{"formula": "K₂CdSnI₆", "sg": "R3", "case": "+2% biaxial strain in the (0001) plane", "xc": "GGA-PBEsol", "electron effective mass m* [mₑ]": 0.38}
{"formula": "LaSH", "sg": "P-6m2", "case": "at 9 GPa", "xc": "PBEsol+D3(BJ)", "electron effective mass m* [mₑ]": 0.34}